MgRb<sub>2</sub>H<sub>4</sub> (Pnma, no. 62) by r2SCAN => main Raman peak position 1370 1/cm, area percentage of the strongest Raman peak 59, scattering efficiency of the strongest Raman line 160 ×10⁻⁹ per cm per sr, sum of the scattering efficiencies of all Raman lines 270 ×10⁻⁹ per cm per sr, average electronic dielectric constant 2.67
BaAu2SiSe4 (I222) by r2SCAN+rVV10 and r2SCAN => main Raman peak position 190 1/cm, area percentage of the strongest Raman peak 42, scattering efficiency of the strongest Raman line 3100 ×10⁻⁹ per cm per sr, sum of the scattering efficiencies of all Raman lines 7200 ×10⁻⁹ per cm per sr, average electronic dielectric constant 6.83